Mo3Fe8Ru in P3m1
functional: r2SCAN
first-neighbor distance r(Fe–Fe): 2.35 angstrom
minimum iron–ruthenium bond distance d_min: 2.75 angstrom
minimum molybdenum–iron bond distance d_min: 2.78 angstrom